nickel iron oxide (NiFe₅O₉) (space group P1̄, no. 2); r2SCAN+U; shear modulus μ 87 GPa; Young's modulus of elasticity 229 GPa
Y-Hf-Re compound YHf₂Re₆ (space group Cmcm, no. 63); r²SCAN; shear modulus μ 73 GPa; Young's modulus of elasticity 201 GPa
ScNi4Si (space group P63/mmc); r²SCAN; shear modulus μ 78 GPa; Young's modulus of elasticity 204 GPa
YIF2 (space group P-3m1); r2SCAN+rVV10; shear modulus μ 30 GPa; Young's modulus of elasticity 77 GPa
silver lead telluride (Ag₂PbTe₃) (space group P3̄m1, no. 164); r2SCAN+rVV10; shear modulus μ 18 GPa; Young's modulus of elasticity 49 GPa
ordered NiGa₀.₅Al₀.₅ (space group Fm3̄m, no. 225); r²SCAN; shear modulus μ 67 GPa; Young's modulus of elasticity 178 GPa
LiMg₂₆Se₂₆I (space group F4̄3m, no. 216); GGA-PBEsol; shear modulus μ 14 GPa; Young's modulus of elasticity 39 GPa
CsMgBi (space group P4/nmm); r²SCAN; shear modulus μ 11 GPa; Young's modulus of elasticity 27 GPa
LaIrIn (space group P-62m); r²SCAN; shear modulus μ 31 GPa; Young's modulus of elasticity 84 GPa
tantalum tungsten selenide (TaWSe₄) (space group P3m1, no. 156); r2SCAN+D4; shear modulus μ 30 GPa; Young's modulus of elasticity 73 GPa
tungsten carbide (W₉C₄) (space group R32, no. 155); r²SCAN; shear modulus μ 177 GPa; Young's modulus of elasticity 454 GPa
Ti-Ir-Be compound TiIrBe₂ (space group Fm3̄m, no. 225); r²SCAN; shear modulus μ 71 GPa; Young's modulus of elasticity 191 GPa
ScHf3N4 (space group Pm-3m); DFT-LDA; shear modulus μ 192 GPa; Young's modulus of elasticity 472 GPa
Be₂SnSiAs₄ (space group C2, no. 5); r2SCAN+rVV10; shear modulus μ 54 GPa; Young's modulus of elasticity 132 GPa
Ce-Rh-Pd compound CeRhPd₆ (space group P4/mmm, no. 123); r²SCAN; shear modulus μ 47 GPa; Young's modulus of elasticity 130 GPa
infinite-layer SrFeO₂; r2SCAN+U; shear modulus μ 68 GPa; Young's modulus of elasticity 170 GPa
La-Cu compound LaCu₃ (space group Pmma, no. 51); r2SCAN+rVV10; shear modulus μ 31 GPa; Young's modulus of elasticity 82 GPa
zinc rhodium telluride (Zn₁₅RhTe₁₆) (space group I4̄3m, no. 217); r2SCAN+rVV10; shear modulus μ 25 GPa; Young's modulus of elasticity 64 GPa
CeSi (space group I41/amd); r²SCAN; shear modulus μ 39 GPa; Young's modulus of elasticity 98 GPa
bismuth orthoborate (space group R3̄c, no. 167); r²SCAN; shear modulus μ 46 GPa; Young's modulus of elasticity 123 GPa
antiperovskite MgCo₃C; r²SCAN; shear modulus μ 107 GPa; Young's modulus of elasticity 268 GPa
Bi₈Ge₆O₂₃ (space group P1, no. 1); r2SCAN+rVV10; shear modulus μ 45 GPa; Young's modulus of elasticity 109 GPa
Bi₈As₁₆O₃₅ (space group P1, no. 1); r2SCAN+rVV10; shear modulus μ 20 GPa; Young's modulus of elasticity 48 GPa
TiGeSi (space group Cmcm, no. 63); r²SCAN; shear modulus μ 95 GPa; Young's modulus of elasticity 227 GPa
nickel tantalum oxide (Ni₃Ta₇O₂₀) (space group Cmm2, no. 35); r²SCAN; shear modulus μ 88 GPa; Young's modulus of elasticity 231 GPa
AuScW2N4 (space group R-3m); r²SCAN; shear modulus μ 124 GPa; Young's modulus of elasticity 323 GPa
Mn8VSi15O40 (space group P-1); r2SCAN+U; shear modulus μ 82 GPa; Young's modulus of elasticity 208 GPa
NaLaSb₂O₇ (space group Imma, no. 74); r²SCAN; shear modulus μ 95 GPa; Young's modulus of elasticity 236 GPa
Cs2LiCeF6 (space group Fm-3m); r2SCAN+U; shear modulus μ 13 GPa; Young's modulus of elasticity 34 GPa
BaSc₁₉As₁₃S₇ (space group Pmmm, no. 47); r²SCAN; shear modulus μ 60 GPa; Young's modulus of elasticity 147 GPa
zinc scandium telluride (Zn₂ScTe₄) (space group C2/m, no. 12); r2SCAN+rVV10; shear modulus μ 19 GPa; Young's modulus of elasticity 49 GPa
Rb3BiO3 (space group P213); r²SCAN; shear modulus μ 9 GPa; Young's modulus of elasticity 23 GPa